DFT results

| compound | case | theory | remark | result |
|---|---|---|---|---|
| gas-phase reaction MoH2(EtCp)2 → Mo(EtCp)2 + H2 | - | RPBE//PBE0-D3(BJ) | not checked against measurements | ΔH_rxn at 298 K 92.6 kJ/mol |
| gas-phase reaction Al(CH3CH(CH3)O)I2 → Al(CH3CHO)I2 + CH3 | - | rev-vdW-DF2//PBE0-D3(BJ) | not checked against measurements | ΔH_rxn at 298 K 349.6 kJ/mol |
| the gas-phase protolysis Rh(Me-amd)(CO)2 + HI → RhI(CO)2 + HMe-amd | HMe-amd: N,N'-dimethylacetamidine, Me-amd: N,N'-dimethylacetamidinate | r2SCAN-D4//ωB97X-D3(BJ) | the same calculation in ωB97M-V missed its lab check on transition metals' reaction enthalpies | heat of reaction ΔH at 298 K 23.8 kJ/mol |
| gas-phase reaction Si(OCH3)3(CH2CH2CH3) + C6H5OH → Si(OCH3)2(OC6H5)(CH2CH2CH3) + CH3OH | second reactant: a molecular model of a phenolic hydroxyl; surface modeled: an oxidised carbon mask, or a resist | ωB97M-V//ωB97X-D3(BJ) | not checked against measurements | heat of reaction ΔH at 298 K -2.6 kJ/mol; Δ_rG(100 °C, 1 bar) 6.5 kJ/mol; Δ_rG(200 °C, 1 bar) 9.3 kJ/mol; Δ_rG(300 °C, 1 bar) 12.0 kJ/mol; Δ_rG(400 °C, 1 bar) 14.8 kJ/mol |
| gas-phase reaction Rh(MeCp)(cod) + NH3 → Rh(NH2)(cod) + MeCpH | cod: 1,5-cyclooctadiene | CCSD(T)//PBE0-D3(BJ) | not checked against measurements | heat of reaction at 298 K (ΔH, negative if exothermic) 222.7 kJ/mol |
| the gas-phase reaction Si(CH3)3(OH) → Si(CH2)(CH3)2 + H2O | - | r2SCAN-D4//PBE0-D3(BJ) | not checked against measurements | ΔH_rxn at 298 K 316.6 kJ/mol |
| gas-phase reaction InBr3 + HF → InFBr2 + HBr | - | ωB97M-V//PBE0-D3(BJ) | not checked against measurements | heat of reaction at 298 K (ΔH, negative if exothermic) 70.5 kJ/mol; free energy change ΔG for the reaction at 298 K, 1 bar 65 kJ/mol; free energy change ΔG for the reaction at 500 K, 1 bar 61 kJ/mol; free energy change ΔG for the reaction at 700 K, 1 bar 57 kJ/mol |
| gas-phase reaction In(OiPr)3 → InH(OiPr)2 + Me2CO | - | ωB97M(2)//PBE0-D3(BJ) | not checked against measurements | heat of reaction at 298 K (ΔH, negative if exothermic) 74.8 kJ/mol |
| the gas-phase reaction Hf(N(CH3)2)3Cp + cyclo[NHSiH2NHSiH2] → Hf(cyclo[NSiH2NHSiH2])(N(CH3)2)3 + CpH | second reactant: a molecular model of a silazane ring of two Si; surface modeled: silicon nitride | PW6B95-D3(BJ)//ωB97X-D3(BJ) | not checked against measurements; a structure keeps a stray imaginary mode | heat of reaction ΔH at 298 K 54.1 kJ/mol |
| gas-phase reaction cyclo[C(CH3)CH2CH2CH2CH] → cyclo[C(CH3)CHCH2CH2CH] + H | - | ωB97M(2)//PBE0-D3(BJ) | not checked against measurements | ΔH_rxn at 298 K 358.7 kJ/mol |
| gas-phase abstraction Cu(iPr-amd) + Cl → Cu(CH3CH(CH3)NC(CH3)NC(CH3)CH3) + HCl | iPr-amd: N,N'-diisopropylacetamidinate | ωB97M-V//ωB97X-D3(BJ) | this method missed its lab check on transition metals' reaction enthalpies | heat of reaction ΔH at 298 K -88.2 kJ/mol; Δ_rG(100 °C, 1 bar) -95.5 kJ/mol; Δ_rG(200 °C, 1 bar) -98.2 kJ/mol; Δ_rG(300 °C, 1 bar) -101.0 kJ/mol; Δ_rG(400 °C, 1 bar) -103.8 kJ/mol |
| the gas-phase reaction MoF5 + NH3 → MoF4(NH2) + HF | - | ωB97M(2)//PBE0-D3(BJ) | not checked against measurements | heat of reaction at 298 K (ΔH, negative if exothermic) -21.9 kJ/mol |
| the gas-phase silylation Sc(MeCp)3 + SiH4 → Sc(MeCp)2(SiH3) + MeCpH | MeCpH: 1-methylcyclopentadiene | ωB97M-V//ωB97X-D3(BJ) | not checked against measurements | heat of reaction ΔH at 298 K 94.7 kJ/mol; Δ_rG(100 °C, 1 bar) 68.8 kJ/mol; Δ_rG(200 °C, 1 bar) 61.9 kJ/mol; Δ_rG(300 °C, 1 bar) 55.1 kJ/mol; Δ_rG(400 °C, 1 bar) 48.2 kJ/mol |
| vapor-phase oxidative addition (OA) step Ni(PF3)3 + SiH4 → NiH(SiH3)(PF3)3 | - | PBE0-D3(BJ)//ωB97X-D3(BJ) | the same calculation in ωB97M-V missed its lab check on transition metals' reaction enthalpies; a species has a lower, rearranged form; a species is a high-lying triplet, not what would really form | heat of reaction ΔH at 298 K 153.3 kJ/mol |
| vapor-phase oxidative addition (OA) step Rh(CH2CHCH2)(CO)2 + H2O → RhH(CH2CHCH2)(OH)(CO)2 | - | ωB97M-V//ωB97X-D3(BJ) | this method missed its lab check on transition metals' reaction enthalpies; a species has a lower, rearranged form | heat of reaction ΔH at 298 K 100.2 kJ/mol; Δ_rG(100 °C, 1 bar) 157.3 kJ/mol; Δ_rG(200 °C, 1 bar) 172.3 kJ/mol; Δ_rG(300 °C, 1 bar) 187.2 kJ/mol; Δ_rG(400 °C, 1 bar) 201.7 kJ/mol |
| gas-phase reaction Mo(OiPr)6 + NH3 → Mo(NH2)(OiPr)5 + iPrOH | - | ωB97M-V//PBE0-D3(BJ) | not checked against measurements | heat of reaction at 298 K (ΔH, negative if exothermic) 57.6 kJ/mol; free energy change ΔG for the reaction at 298 K, 1 bar 47 kJ/mol; free energy change ΔG for the reaction at 500 K, 1 bar 38 kJ/mol; free energy change ΔG for the reaction at 700 K, 1 bar 28 kJ/mol |